Computed values

4H-SiC (space group P6_3mc, #186), pair made of B substituting for Si and Be substituting for Si, 4H polytype, charge 0, spin 1/2, on the hexagonal site of Si and the hexagonal site of Si, about C1 symmetry, nucleus: Si with 4 C at 1.86 to 1.90 Å, 1.86 Å from the atom with the most spin
functional: HSE06
remark: the cell is far too small for this state
Voronoi atomic spin population ρ: -0.001 electrons
Ns↑ − Ns↓ in the atom's PAW sphere: -0.001 electrons
integrated p spin density inside the atomic PAW sphere: -0.002 electrons
d contribution to the site's PAW-sphere spin magnetisation: 0.003 electrons

monoclinic HfO2, pair made of In substituting for Hf and Sn substituting for Hf, charge 0, spin 1/2, about C1 symmetry, nucleus: Sn with 7 O at 2.03 to 2.44 Å, part of the defect, 5.22 Å from the atom with the most spin
functional: PBEsol on HSE06 geometries
remark: a lower, rearranged state exists
Voronoi atomic spin population ρ: 0.000 electrons